compound	symmetry	system	functional	remark	result
intermetallic MnCoNi₁₄	Amm2, no. 38	ε_[010] = -3.6%, uniaxial	MEAM (force field)	-	E_strained − E_unstrained 12.96 meV/atom; uniaxial normal stress (compression negative) -11.19 GPa
AlBSb2	R3m	+2.25% biaxial strain in the (10-10) plane	r²SCAN	doubtful: two programs disagree under PBEsol	E_strained − E_unstrained 11.50 meV/atom